Simulation summary

| Compound | Space group | System | Functional | Electronic DOS in a window of about ±0.2 eV centered on the Fermi energy [states/eV per atom] | Spin polarisation near the Fermi level [%] | Largest local spin magnetic moment μ_spin [μ_B] |
|---|---|---|---|---|---|---|
| MnCu4S5 | I-4 | (100) surface, 8.1 Å film | HSE06 | 0.200 | 98.74 | 2.669 |